- InSc2N3 [Immm], (010) surface, 6.8 Å film: LDA (remark: doubtful: it includes the strain energy of another functional's geometry) specific surface energy 1.3 J/m2
- GaAlN2 [P3m1], (11-20) slab, 7.9 Å thick film: PBEsol+D3(BJ) (remark: doubtful: it includes the strain energy of another functional's geometry) specific surface energy 2.5 J/m2
- Bi3Se2S [P-3m1], (11-20) slab, 6.8 Å thick film: MACE-MPA-0 (machine-learned potential) specific surface energy 0.2 J/m2
- NbCu [P6_3/mmc], (10-10) slab, 3.4 Å thick film: PBE (remark: doubtful: it includes the strain energy of another functional's geometry) specific surface energy 2.3 J/m2